DFT results

crystal, space group, system, theory, remark, surface energy per unit area [J/m2]
orthorhombic NbTcO4(130) surface, Pbcn, -, r²SCAN, -, 1.34
rhombohedral Pb3Ge2Se6(10-14) surface, R-3c, -, r²SCAN, -, 0.17
hexagonal ZrV17B36(11-21) surface, P6/mmm, -, r²SCAN, -, 2.67
trigonal Co3Ni2BeGe3(01-11) surface, P3m1, -, r²SCAN, -, 1.31
rhombohedral NaLiMgSn2Se4(11-20) surface, R3m, -, r2SCAN+rVV10, -, 0.50
monoclinic Sc5Te4Se4(001) surface, P2/m, -, r2SCAN+rVV10, -, 0.13
orthorhombic BaAc2GeSe2(012) surface, Pmma, -, r2SCAN+rVV10, -, 0.75
BaCu2P4, Fddd, (013) surface, r²SCAN, -, 0.61
tetragonal LiGeIrO4(102) surface, P4122, -, r²SCAN, may be polar, 1.34
tetragonal NdCuCl4(101) surface, I41/a, -, r2SCAN+rVV10, -, 0.32
hexagonal germanium ditelluride (GeTe2), P63mc, (10-10)-oriented surface, r2SCAN+rVV10, -, 0.20
orthorhombic SiTeS(100) surface, I212121, -, r2SCAN+rVV10, -, 0.47
cubic Y4As3Se(100) surface, Pm-3m, -, r²SCAN, -, 0.71
orthorhombic sodium dititanate (Na2Ti2O5), Ima2, (011)-oriented surface, r²SCAN, -, 0.97
trigonal KZr2Ir3Pd2Al2SbAs(0001) surface, P3m1, -, r²SCAN, -, 0.46
tetragonal MgHf3N4(001) surface, I4/mmm, -, r²SCAN, -, 1.57